First-principles data

## CuSbSe (Pmn21, no. 31)
HSE06 results
remark: doubtful: it includes the strain energy of another functional's geometry
formation energy: -0.09 eV/atom

## CdMgSeTe (I212121, no. 24)
LDA results
remark: doubtful: it includes the strain energy of another functional's geometry
formation energy: -0.71 eV/atom

## TiRu2RhAl2 (Cmmm, no. 65)
TM results
remark: doubtful: it includes the strain energy of another functional's geometry
formation energy: -0.85 eV/atom

## InGa2P2Sb (Cm)
LDA results
formation energy: -0.15 eV/atom